| Compound | Space group | System | Method | Volume [Å³/atom] |
|---|---|---|---|---|
| GaAl2N3 | Cm, no. 8 | Cm ordered phase, 39% dissimilar pairs | DFT (PBEsol) | 10.8 |